[HSE06 on r²SCAN geometries] amorphous In-Zn oxide (In:Zn = 1:2), Zn atom (bonded to 4 O; 3.86 Å from the defect) at an O vacancy holding one H (charge -1; as H on metal; the missing O was bonded to 4 Zn; nearest metals Zn at 1.8 Å, Zn at 1.8 Å, Zn at 2.0 Å, Zn at 2.1 Å and Zn at 2.9 Å) (remark: such values missed their lab check; a learned potential made the glass; it may ionize in a larger cell; metals trap two of the electrons, and in HSE06 such forms are almost never as stable as charge +1): C_Q (e²qQ/h) of ⁶⁷Zn = 19.8 MHz
[HSE06 on r²SCAN geometries] amorphous GaZnO_x (Ga/Zn = 1/5), Zn atom (bonded to 4 O; 2.74 Å from the defect) at an O vacancy with one H 2.4 Å away (charge -1; as H on metal; the missing O was bonded to 4 Zn; the metals nearest to the vacant site are Zn at 1.6 Å, Zn at 1.6 Å, Zn at 1.8 Å, Zn at 2.3 Å and Zn at 3.2 Å) (remark: such values missed their lab check; a learned potential made the glass; the structure isn't a minimum in HSE06; it may ionize in a larger cell; metals trap two of the electrons, and in HSE06 such forms are almost never as stable as charge +1; the sign means little, as η is near 1): C_Q (e²qQ/h) of ⁶⁷Zn = -25.2 MHz
[r²SCAN] amorphous GaZnO_x (Ga/Zn = 1/2), Zn atom (bonded to 4 O at 1.92 to 2.10 Å) (the higher in coupling of 2 such), no defects, quench #6 (remark: such values missed their lab check; a learned potential made the glass): C_Q (e²qQ/h) of ⁶⁷Zn = 18.7 MHz, η (EFG) = 0.76
[r²SCAN] amorphous GaZnO_x (Ga/Zn = 1/1), Zn atom (bonded to 4 O; 2.86 Å from the defect) at an O vacancy holding two H (charge 0; as two H on metals; the missing O was bonded to 2 Ga and 1 Zn; nearest metals Ga at 1.7 Å, Ga at 2.0 Å, Zn at 2.4 Å, Zn at 3.0 Å and Zn at 3.3 Å) (remark: such values missed their lab check; a learned potential made the glass): C_Q (e²qQ/h) of ⁶⁷Zn = 22.6 MHz, η (EFG) = 0.51
[LAK on r²SCAN geometries] In-Ga-Zn oxide (amorphous, 2:1:3 metal atomic ratio), Zn atom (bonded to 4 O; 2.76 Å from the defect) at an O vacancy holding one H (charge -1; as H on metal; the missing O was bonded to 2 In and 2 Zn; nearest metals In at 2.2 Å, In at 2.3 Å, Zn at 2.4 Å, Ga at 2.9 Å and Zn at 3.0 Å) (remark: such values missed their lab check; a learned potential made the glass; it may ionize in a larger cell; metals trap two of the electrons, and in HSE06 such forms are almost never as stable as charge +1): C_Q (e²qQ/h) of ⁶⁷Zn = 17.0 MHz
[LAK on r²SCAN geometries] In-Ga-Zn oxide (amorphous, 1:3:6 metal atomic ratio), Zn atom (bonded to 4 O; 3.42 Å from the defect) at interstitial H (charge -1; as a hydroxyl; nearest metals Zn at 2.5 Å, Ga at 2.5 Å, Zn at 2.5 Å, Ga at 2.7 Å and Zn at 3.0 Å) (remark: such values missed their lab check; a learned potential made the glass; metals trap two of the electrons, and in HSE06 such forms are almost never as stable as charge +1; includes a lasting rearrangement of the glass): C_Q (e²qQ/h) of ⁶⁷Zn = 17.0 MHz
[r²SCAN] amorphous In-Zn oxide (In:Zn = 1:5), Zn atom (bonded to 3 O; to 4 O without the defect; 2.58 Å from the defect) at an O vacancy with one H 3.5 Å away (charge -1; as H on metal; the missing O was bonded to 1 In and 3 Zn; the metals nearest to the vacant site are In at 1.6 Å, Zn at 1.9 Å, Zn at 2.6 Å, Zn at 2.6 Å and Zn at 3.0 Å) (remark: such values missed their lab check; a learned potential made the glass; metals trap two of the electrons, and in HSE06 such forms are almost never as stable as charge +1; includes a lasting rearrangement of the glass): C_Q (e²qQ/h) of ⁶⁷Zn = 53.9 MHz, η (EFG) = 0.23
[LAK on r²SCAN geometries] amorphous InZnO_x (In/Zn = 1/3), Zn atom (bonded to 4 O; 3.46 Å from the defect) at an O vacancy with one H 2.1 Å away (charge -1; as H on metal; the missing O was bonded to 2 In and 2 Zn; the metals nearest to the vacant site are Zn at 1.7 Å, In at 2.0 Å, Zn at 2.3 Å, In at 2.6 Å and Zn at 2.6 Å) (remark: such values missed their lab check; a learned potential made the glass; it may ionize in a larger cell; metals trap two of the electrons, and in HSE06 such forms are almost never as stable as charge +1): C_Q (e²qQ/h) of ⁶⁷Zn = 20.6 MHz
[HSE06 on r²SCAN geometries] amorphous In-Ga-Zn oxide (In:Ga:Zn = 1:1:2), Zn atom (bonded to 4 O; 2.95 Å from the defect) at an O vacancy (charge +2; the missing O was bonded to 2 In and 2 Zn; nearest metals Zn at 2.3 Å, In at 2.3 Å, In at 2.4 Å, Zn at 2.9 Å and Zn at 3.2 Å) (remark: such values missed their lab check; a learned potential made the glass; includes a lasting rearrangement of the glass): C_Q (e²qQ/h) of ⁶⁷Zn = -32.7 MHz